DFT results

| crystal | case | method | remark | vertical ionization potential [eV] | ionization energy (adiabatic) [eV] | adiabatic electron affinity [eV] | vertical electron detachment energy of the anion [eV] |
|---|---|---|---|---|---|---|---|
| gaseous ZnHF | name: fluorohydridozinc | CCSD(T)//ωB97X-D3(BJ) | not checked against measurements | 12.65 | 12.17 | 0.00 | 1.01 |